Calculated properties

## FeCo2 (I4/mmm)
DFT (LDA) results
theoretical band gap: 0.0 eV

## Zr2HfN3 (P-3m1), (0001) plane strained biaxially by -3%, remaining dimensions unchanged
DFT-PBEsol results
mean nearest-neighbour distance: 2.208 angstrom
shortest center-to-vertex distance in the N coordination polyhedron: 2.194 angstrom
maximum first-shell bond length around nitrogen: 2.250 angstrom

## TiZrHf2O8 (Cm), under an applied pressure of 8 GPa
DFT-r2SCAN results
maximum first-shell bond length around oxygen: 2.164 angstrom
volumetric strain: -3.842 %

## TlCu2Te2 (I4/mmm)
DFT-r2SCAN results
theoretical band gap: 0.0 eV

## In2MgS4 (Fd-3m)
BLYP results
remark: doubtful
harmonic mean of the directional hole effective masses: 0.779 m₀

## PbZrO3 (Amm2), +2% biaxial strain in the (001) plane
DFT-PBEsol results
maximum first-shell bond length around zirconium: 2.197 angstrom
relative change in the (001) interplanar spacing: -1.840 %

## ZrAl2CaO6 (R32)
rigid-ion Morse (force field) results
minimum optical phonon frequency ω_min at the Γ point (imaginary modes negative): -218.2 1/cm

## SnSi9 (I-4m2)
PBE0 results
theoretical band gap: 1.5 eV

## alpha-BeCl2 (Ibam), under biaxial strain of +2% in the (100) plane
GW (G₀W₀@PBE) results
theoretical band gap: 9.2 eV

## Pb2HfTiO6 (P4/mmm)
DFT-PBE results
remark: doubtful: it includes the strain energy of another functional's geometry
E_form: -2.4 eV/atom

## CaCu5-type LaCo5 (P6/mmm), +2.4% biaxial strain in the (11-20) plane, other dimensions held
DFT-PBEsol results
remark: doubtful
strain energy per atom: 14.68 meV/atom

## TiZrPb2O6 (Amm2)
MACE-MPA-0+D3(BJ) (machine-learned potential) results
cell volume per atom: 14 A^3/atom

## Sn2SSeTe2 (P3m1)
TPSS results
density of electronic states g(E) within roughly 0.2 eV on either side of the Fermi level: 0.426 states/eV per atom

## LiMg6MnO8 (P4/mmm), +2% biaxial strain in the (100) plane
DFT-PBEsol results
c: 8.567 angstrom
D_calc: 3.671 g/cc
mean nearest-neighbour distance: 2.034 angstrom
shortest center-to-vertex distance in the Li coordination polyhedron: 2.071 angstrom
maximum first-shell bond length around lithium: 2.359 angstrom
relative change in the (100) interplanar spacing: -1.310 %

## Sn2GePb5 (Pmm2)
DFT-PBEsol results
maximum first-shell bond length around tin: 2.921 angstrom

## MoWTe4, two-dimensional structure
PW91 results
theoretical band gap: 1.2 eV